Simulation summary

non-crystalline In–Ga–Zn oxide with [In]:[Ga]:[Zn] = 3:1:1, O atom (bonded to 3 In; 3.45 Å from the defect) at an O vacancy (charge +2; the missing O was bonded to 3 In and 1 Ga; nearest metals Ga at 2.1 Å, In at 2.5 Å, In at 2.5 Å, In at 2.7 Å and In at 3.3 Å) by HSE06 on r2SCAN geometries (remark: such values missed their lab check; a learned potential made the glass) → C_Q (e²qQ/h) of ¹⁷O 4.50 MHz
amorphous InGaZnO4 with a low mass density of 5.24 g cm⁻³, O atom (bonded to 2 Ga and 1 Zn; to 2 Ga and 2 Zn without the defect; 2.90 Å from the defect) at an O vacancy (charge +2; the missing O was bonded to 2 Ga and 1 Zn; nearest metals Ga at 2.3 Å, Ga at 2.8 Å, Zn at 3.4 Å and In at 4.0 Å) by HSE06 on r2SCAN geometries (remark: such values missed their lab check; a learned potential made the glass) → C_Q (e²qQ/h) of ¹⁷O -4.92 MHz
non-crystalline In–Ga–Zn oxide with [In]:[Ga]:[Zn] = 1:3:2, O atom (bonded to 3 In and 1 Zn; 3.36 Å from the defect) at an O vacancy (charge +2; the missing O was bonded to 1 In, 1 Ga and 1 Zn; nearest metals In at 2.4 Å, Zn at 2.4 Å, Ga at 3.2 Å, Ga at 3.3 Å and In at 3.4 Å) by LAK on r2SCAN geometries (remark: such values missed their lab check; a learned potential made the glass; includes a lasting rearrangement of the glass) → C_Q (e²qQ/h) of ¹⁷O -3.07 MHz
amorphous gallium zinc oxide with an atomic Ga:Zn ratio of 5:1, O atom (bonded to 3 Ga; to 2 Ga and 1 Zn without the defect; 2.62 Å from the defect) at interstitial H (charge -1; as a hydroxyl; nearest metals Ga at 2.5 Å, Ga at 2.6 Å, Ga at 2.6 Å, Ga at 2.7 Å and Ga at 2.8 Å) by LAK on r2SCAN geometries (remark: such values missed their lab check; a learned potential made the glass; metals trap two of the electrons, and in HSE06 such forms are almost never as stable as charge +1) → C_Q (e²qQ/h) of ¹⁷O 3.95 MHz
amorphous indium zinc oxide with an atomic In:Zn ratio of 1:1, O atom (bonded to 3 In and 1 Zn; 2.80 Å from the defect) at an O vacancy (charge +2; the missing O was bonded to 2 In and 1 Zn; nearest metals In at 2.0 Å, In at 2.1 Å, Zn at 2.8 Å, Zn at 3.3 Å and Zn at 3.5 Å) by r2SCAN (remark: such values missed their lab check; a learned potential made the glass) → C_Q (e²qQ/h) of ¹⁷O 4.02 MHz, quadrupolar asymmetry 0.73
amorphous indium gallium oxide with an atomic In:Ga ratio of 3:1, O atom (bonded to 4 In; 3.64 Å from the defect) at an O vacancy holding two H (charge +2; as one H on metal and a hydroxyl; the missing O was bonded to 1 In and 2 Ga; nearest metals Ga at 1.7 Å, Ga at 2.2 Å, In at 2.4 Å, In at 3.2 Å and Ga at 3.4 Å) by HSE06 on r2SCAN geometries (remark: such values missed their lab check; a learned potential made the glass; includes a lasting rearrangement of the glass) → C_Q (e²qQ/h) of ¹⁷O 3.33 MHz
amorphous indium gallium oxide with an atomic In:Ga ratio of 1:1, O atom (bonded to 4 In; to 3 In without the defect; 2.62 Å from the defect) at interstitial H (charge -1; as H on metal; nearest metals Ga at 1.7 Å, In at 2.0 Å, In at 2.7 Å, Ga at 3.0 Å and In at 3.6 Å) by LAK on r2SCAN geometries (remark: such values missed their lab check; a learned potential made the glass; usually not the lowest form at this charge) → C_Q (e²qQ/h) of ¹⁷O -2.13 MHz
Ga2O3 (amorphous), O atom (bonded to 3 Ga at 1.88 to 1.96 Å), defect-free, melt-quenched sample 4 by HSE06 on r2SCAN geometries (remark: such values missed their lab check; a learned potential made the glass) → C_Q (e²qQ/h) of ¹⁷O 5.92 MHz
amorphous In-Ga-Zn oxide (In:Ga:Zn = 1:2:1), O atom (of a hydroxyl; neighbours Zn at 1.99 Å (which has 4 O), Zn at 2.03 Å (4 O), Zn at 2.09 Å (4 O); H at 0.967 Å; 0.97 Å from the defect) at interstitial H (charge +1; as a hydroxyl; nearest metals Zn at 2.5 Å, Zn at 2.5 Å, Zn at 2.5 Å, Ga at 3.2 Å and Ga at 3.2 Å) by LAK on r2SCAN geometries (remark: such values missed their lab check; a learned potential made the glass) → C_Q (e²qQ/h) of ¹⁷O -6.70 MHz, quadrupolar asymmetry 0.16
non-crystalline In–Ga–Zn oxide with [In]:[Ga]:[Zn] = 1:3:6, O atom (bonded to 1 In and 3 Zn; 3.92 Å from the defect) at interstitial H (charge +1; as a hydroxyl; nearest metals Ga at 2.4 Å, Zn at 2.4 Å, Zn at 2.6 Å, Ga at 3.2 Å and Zn at 3.4 Å) by HSE06 on r2SCAN geometries (remark: such values missed their lab check; a learned potential made the glass) → C_Q (e²qQ/h) of ¹⁷O 3.52 MHz
non-crystalline In–Ga–Zn oxide with [In]:[Ga]:[Zn] = 2:2:1, O atom (bonded to 1 In, 1 Ga and 2 Zn at 1.90 to 2.22 Å), defect-free, melt-quenched sample 7 by LAK on r2SCAN geometries (remark: such values missed their lab check; a learned potential made the glass) → C_Q (e²qQ/h) of ¹⁷O 1.13 MHz
non-crystalline In–Ga–Zn oxide with [In]:[Ga]:[Zn] = 3:1:2, O atom (bonded to 3 In and 1 Zn; to 2 In and 1 Zn without the defect; 3.70 Å from the defect) at an O vacancy holding one H (charge +1; as H on metal; the missing O was bonded to 3 In and 1 Zn; nearest metals Zn at 1.7 Å, In at 2.2 Å, In at 2.5 Å, In at 2.6 Å and In at 3.4 Å) by LAK on r2SCAN geometries (remark: such values missed their lab check; a learned potential made the glass; includes a lasting rearrangement of the glass) → C_Q (e²qQ/h) of ¹⁷O 2.24 MHz
amorphous gallium zinc oxide with an atomic Ga:Zn ratio of 2:1, O atom (bonded to 1 Ga and 2 Zn; 3.07 Å from the defect) at an O vacancy holding one H (charge +1; as H on metal; the missing O was bonded to 2 Ga and 1 Zn; nearest metals Ga at 1.8 Å, Zn at 2.0 Å, Ga at 2.5 Å, Zn at 3.1 Å and Ga at 3.3 Å) by LAK on r2SCAN geometries (remark: such values missed their lab check; a learned potential made the glass) → C_Q (e²qQ/h) of ¹⁷O 4.89 MHz
amorphous In-Ga-Zn oxide (In:Ga:Zn = 1:1:2), O atom (bonded to 1 In, 1 Ga and 2 Zn; 2.84 Å from the defect) at interstitial H (charge -1; as H on metal; nearest metals Zn at 1.7 Å, In at 1.9 Å, Zn at 2.3 Å, Zn at 2.9 Å and Ga at 3.1 Å) by LAK on r2SCAN geometries (remark: such values missed their lab check; a learned potential made the glass; usually not the lowest form at this charge; includes a lasting rearrangement of the glass) → C_Q (e²qQ/h) of ¹⁷O 2.69 MHz
amorphous indium zinc oxide with an atomic In:Zn ratio of 5:1, O atom (bonded to 3 In and 1 Zn; 4.00 Å from the defect) at an O vacancy holding two H (charge +2; as one H on metal and a hydroxyl; the missing O was bonded to 3 In; nearest metals In at 2.1 Å, In at 2.1 Å, In at 2.3 Å, In at 3.4 Å and In at 3.6 Å) by r2SCAN (remark: such values missed their lab check; a learned potential made the glass; includes a lasting rearrangement of the glass) → C_Q (e²qQ/h) of ¹⁷O -1.94 MHz, quadrupolar asymmetry 0.86
amorphous indium gallium oxide with an atomic In:Ga ratio of 2:1, O atom (bonded to 1 In and 2 Ga; 3.35 Å from the defect) at an O vacancy (charge +2; the missing O was bonded to 2 In and 1 Ga; nearest metals Ga at 1.8 Å, In at 2.5 Å, In at 2.6 Å, In at 2.9 Å and In at 3.4 Å) by HSE06 on r2SCAN geometries (remark: such values missed their lab check; a learned potential made the glass; includes a lasting rearrangement of the glass) → C_Q (e²qQ/h) of ¹⁷O 6.17 MHz
non-crystalline In–Ga–Zn oxide with [In]:[Ga]:[Zn] = 2:1:1, O atom (bonded to 3 In and 1 Ga at 2.05 to 2.31 Å), defect-free, melt-quenched sample 1 by HSE06 on r2SCAN geometries (remark: such values missed their lab check; a learned potential made the glass) → C_Q (e²qQ/h) of ¹⁷O -2.85 MHz
non-crystalline In–Ga–Zn oxide with [In]:[Ga]:[Zn] = 5:1:3, O atom (bonded to 3 In and 1 Zn at 2.07 to 2.21 Å), defect-free, melt-quenched sample 2 by r2SCAN (remark: such values missed their lab check; a learned potential made the glass) → C_Q (e²qQ/h) of ¹⁷O -2.65 MHz, quadrupolar asymmetry 0.29
amorphous indium zinc oxide with an atomic In:Zn ratio of 1:5, O atom (bonded to 4 Zn at 1.93 to 2.01 Å), defect-free, melt-quenched sample 1 by LAK on r2SCAN geometries (remark: such values missed their lab check; a learned potential made the glass) → C_Q (e²qQ/h) of ¹⁷O -1.52 MHz
amorphous In-Ga-Zn oxide (In:Ga:Zn = 5:1:6), O atom (neighbours Ga at 1.91 Å (which has 3 O), Zn at 1.96 Å (4 O), Zn at 2.02 Å (4 O), Zn at 2.05 Å (4 O); 2.48 Å from the defect) at an O vacancy (charge 0; the missing O was bonded to 1 In, 1 Ga and 2 Zn; nearest metals Ga at 1.5 Å, In at 2.0 Å, Zn at 2.1 Å, Zn at 2.8 Å and Zn at 2.9 Å) by LAK on r2SCAN geometries (remark: such values missed their lab check; a learned potential made the glass) → C_Q (e²qQ/h) of ¹⁷O -0.92 MHz, quadrupolar asymmetry 0.78
non-crystalline In–Ga–Zn oxide with [In]:[Ga]:[Zn] = 1:1:4, O atom (bonded to 1 Ga and 3 Zn at 1.83 to 2.12 Å), defect-free, melt-quenched sample 2 by LAK on r2SCAN geometries (remark: such values missed their lab check; a learned potential made the glass) → C_Q (e²qQ/h) of ¹⁷O -3.12 MHz
amorphous gallium zinc oxide with an atomic Ga:Zn ratio of 1:5, O atom (bonded to 4 Zn; 2.99 Å from the defect) at an O vacancy (charge 0; the missing O was bonded to 4 Zn; nearest metals Zn at 1.6 Å, Zn at 1.7 Å, Zn at 1.7 Å, Zn at 1.9 Å and Zn at 3.7 Å) by HSE06 on r2SCAN geometries (remark: such values missed their lab check; a learned potential made the glass) → C_Q (e²qQ/h) of ¹⁷O -2.31 MHz